DFT results

Q: What does DFT-r2SCAN give for MnHg7S8 [P-4m2, tetragonal] (two widely spaced dopants)?
A: The shortest Mn···Mn pair distance d_min is 5.882 angstrom.

Q: What does DFT-HSE06 give for Mg11MnB4N12 [Amm2, orthorhombic] (two widely spaced dopants)?
A: The shortest Mn···Mn pair distance d_min is 4.366 angstrom.